compound; symmetry; system; functional; result
K2CoCr4O14·2H2O; P-1; -; r2SCAN+U; mean atomic volume 13 Å³/atom
tetragonal Ba₂CuInS₄; I4̄; -; DFT-HSE06; "calculated smallest direct band-gap energy Eg,dir 2.15 eV; calculated electronic band gap Eg with SOC included 2.15 eV; volumetric mass density 4.62 g/cm³; decomposition energy ΔEd (compound minus competing phases) 102 meV atom⁻¹"
monoclinic Ba₃GaN₃; C2/m; neutral nitrogen-site vacancy (V_N), N-rich; DFT-r2SCAN; formation enthalpy 1.7 eV
diopside (calcium magnesium metasilicate); -; -; DFT-HSE06; calculated smallest direct band-gap energy Eg,dir 7.03 eV
Zn4In6Se13; I-43m; -; DFT-r2SCAN; formation energy -0.6 eV atom⁻¹
rhombohedral ordered Sn₁.₅Ge₁.₅N₄; R3̄m; -; DFT-r2SCAN; formation energy 0.1 eV atom⁻¹
tetragonal Ge₂NbMo₂Te₅; I4̄2m; -; r2SCAN+rVV10; "volumetric mass density 8.22 g/cm³; decomposition energy ΔEd (compound minus competing phases) 127 meV atom⁻¹; cohesive energy 4.17 eV atom⁻¹"
monoclinic Sr₃RuO₆; P2₁/c; -; DFT-r2SCAN; "volumetric mass density 5.25 g/cm³; decomposition energy ΔEd (compound minus competing phases) 25 meV atom⁻¹; cohesive energy 5.20 eV atom⁻¹; DOS at EF 0.36 per eV per atom"
orthorhombic CsYMgTe₃; Cmcm; -; r2SCAN+rVV10; bulk modulus 21 GPa
LiGaO2; I41/amd; -; DFT-r2SCAN; "electron density-of-states effective mass 0.36 mₑ; DOS effective mass md* for holes 5.71 mₑ; minimum energy separation to the next conduction band for states near the CBM 2.45 eV; m*e along the lightest axis 0.36 mₑ; maximum directional electron effective mass 0.40 mₑ; energy of the lowest opposite-spin conduction state above the conduction band minimum 0.00 eV"
orthorhombic MgBe₂Te₃; Cmc2₁; -; DFT-r2SCAN; total magnetic moment per atom 0.0 μB per atom
tetragonal HfTi₂Al; I4/mmm; -; DFT-r2SCAN; "volumetric mass density 6.97 g/cm³; decomposition energy ΔEd (compound minus competing phases) 60 meV atom⁻¹; cohesive energy 5.05 eV atom⁻¹; DOS at EF 1.07 per eV per atom"
delafossite AgRhO₂; -; -; an optimally tuned hybrid (PBE-based, with a spin-orbit correction); excess of the minimum direct energy gap over Eg as predicted by the optimally tuned hybrid 0.29 eV
rhombohedral GdCu₅In; R3̄m; (101̄4) facet; DFT-r2SCAN; E_vac − EF 3.3 eV
triclinic Bi₂Cr₅O₁₈; P1; (001) facet; r2SCAN+rVV10; "electron affinity (semilocal DFT) 7.01 eV; IE (semilocal DFT) 8.95 eV"
trigonal CsCo₂₀Ge₆; P3̄m1; -; DFT-r2SCAN; total magnetic moment per atom 1.3 μB per atom
trigonal Hf₅PbSnB₈; P3m1; -; DFT-PBEsol; "shear elastic modulus 122 GPa; E 288 GPa"
rhombohedral Na₇O₃(OH); R3m; -; r2SCAN+rVV10; bulk modulus 43 GPa
monoclinic Cs₄Bi₂O₅; C2/m; -; r2SCAN+rVV10; "volumetric mass density 5.98 g/cm³; decomposition energy ΔEd (compound minus competing phases) 50 meV atom⁻¹; cohesive energy 3.52 eV atom⁻¹"
tetragonal Ti₅PtZn₂; P4̄m2; -; DFT-r2SCAN; bulk modulus 133 GPa
trigonal Ba₂₄Ir(BO₃)₈P₇; P3m1; -; DFT-r2SCAN; "shear elastic modulus 25 GPa; E 65 GPa"
rhombohedral MnIn₃₀HfO₄₈; R3̄; -; DFT-r2SCAN; formation energy -1.9 eV atom⁻¹
tetragonal CsIn₈As₇Te₂; P4̄m2; -; DFT-r2SCAN; total magnetic moment per atom 0.0 μB per atom
tetragonal La₃Ga₁₄Pb₂; I4/mmm; -; DFT-r2SCAN; mean atomic volume 22 Å³/atom